Computed values

Formula  System  Method  Shortest F_ads–Al_surf bond distance [Å]  Maximum adsorption-induced C–F bond length change [Å]
adsorption structure of CF4 on bare, non-hydroxylated α-Al2O3(0001)  associative (non-dissociative) adsorption at 0.73 nm⁻²  r2SCAN+rVV10  2.05  0.073